Computed values

DFT (r2SCAN) gives BaLa3In4 in Pmma an electrons per atom (filled shells, In 5s) of 1.3, a band centre from the Fermi level (filled shells, In 5s) of -5.21 eV, an electrons per atom (filled shells, In 5p) of 2.1 and a band centre from the Fermi level (filled shells, In 5p) of -1.39 eV.
r2SCAN+U gives Tl2PbUBr8 in P-1 an electrons per atom (filled shells, Tl 6s) of 2.0, a band centre from the valence band top (filled shells, Tl 6s) of -3.40 eV, an electrons per atom (filled shells, Tl 6p) of 0.8, an electrons per atom (filled shells, Pb 6s) of 2.0, a band centre from the valence band top (filled shells, Pb 6s) of -6.60 eV and an electrons per atom (filled shells, Pb 6p) of 1.3.
DFT (r2SCAN) predicts that Ac2Al3Si in Pmm2 has an electrons per atom (filled shells, Ac 6d) of 2.2, a band centre from the Fermi level (filled shells, Ac 6d) of -1.99 eV, an electrons per atom (filled shells, Ac 5f) of 0.3, a band centre from the Fermi level (filled shells, Ac 5f) of -2.90 eV, an electrons per atom (filled shells, Al 3p) of 2.2 and a band centre from the Fermi level (filled shells, Al 3p) of -2.55 eV.
DFT (r2SCAN) predicts that SnGa2Au8 in C2/m has an electrons per atom (filled shells, Au 5d) of 9.7, a band centre from the Fermi level (filled shells, Au 5d) of -4.58 eV, an electrons per atom (filled shells, Ga 4s) of 1.4, a band centre from the Fermi level (filled shells, Ga 4s) of -6.55 eV, an electrons per atom (filled shells, Ga 4p) of 2.2 and a band centre from the Fermi level (filled shells, Ga 4p) of -4.14 eV.
DFT (r2SCAN) predicts that Pb2(PO4)I in P21/c has an electrons per atom (filled shells, Pb 6s) of 1.9, a band centre from the valence band top (filled shells, Pb 6s) of -5.82 eV, an electrons per atom (filled shells, Pb 6p) of 1.0, a band centre from the valence band top (filled shells, Pb 6p) of -3.43 eV, an electrons per atom (filled shells, P 3p) of 1.0 and a band centre from the valence band top (filled shells, P 3p) of -5.57 eV.
DFT (r2SCAN) predicts that Pt3ScGe2 in C2/m has an electrons per atom (filled shells, Ge 4p) of 3.0 and a band centre from the Fermi level (filled shells, Ge 4p) of -4.48 eV.
DFT (r2SCAN) predicts that Pd3W in Pmmn has an electrons per atom (filled shells, W 5d) of 4.7, a band centre from the Fermi level (filled shells, W 5d) of -3.12 eV, an electrons per atom (filled shells, Pd 4d) of 9.2 and a band centre from the Fermi level (filled shells, Pd 4d) of -3.74 eV.
DFT (r2SCAN) gives KGdPdO3 in C2/m an electrons per atom (filled shells, K 3p) of 5.9, a band centre from the valence band top (filled shells, K 3p) of -13.08 eV, an electrons per atom (filled shells, Gd 5d) of 1.2, a band centre from the valence band top (filled shells, Gd 5d) of -3.29 eV, an electrons per atom (filled shells, Gd 4f) of 7.1 and a band centre from the valence band top (filled shells, Gd 4f) of -3.32 eV.
DFT (r2SCAN) predicts that Al3Co4Ge in Pmmm has an electrons per atom (filled shells, Ge 4p) of 2.9 and a band centre from the Fermi level (filled shells, Ge 4p) of -5.25 eV.
DFT (r2SCAN) predicts that CuFeSb2 in P-3m1 has an electrons per atom (filled shells, Sb 5p) of 3.6 and a band centre from the Fermi level (filled shells, Sb 5p) of -3.55 eV.
DFT (r2SCAN) predicts that D03 WTa3 in Fm-3m has an electrons per atom (filled shells, Ta 5d) of 4.0, a band centre from the Fermi level (filled shells, Ta 5d) of -1.88 eV, an electrons per atom (filled shells, W 5d) of 5.0 and a band centre from the Fermi level (filled shells, W 5d) of -1.97 eV.
DFT (r2SCAN) predicts that In2BiSrO6 in R3 has an electrons per atom (filled shells, Bi 6s) of 1.5, a band centre from the valence band top (filled shells, Bi 6s) of -8.86 eV, an electrons per atom (filled shells, Bi 6p) of 1.3, a band centre from the valence band top (filled shells, Bi 6p) of -3.97 eV, an electrons per atom (filled shells, In 5s) of 0.6 and a band centre from the valence band top (filled shells, In 5s) of -5.46 eV.